Simulation summary

Compound	Symmetry	System	Functional	Remark	Result
Tl$_2$MnBr$_2$Cl$_4$	I4/mmm	-	vdW-DF-cx	doubtful: it includes the strain energy of another functional's geometry	energy relative to the composition-weighted average of Tl$_2$MnBr$_6$ and Tl$_2$MnCl$_6$ in their Fm$\bar{3}$m forms 1.767 meV atom⁻¹
Mg$_4$AuCu	I422	Ag substitutional on Cu (AgCu), substituted fraction x = 1/4	DFT (PBEsol)	-	substitutional energy -0.19 eV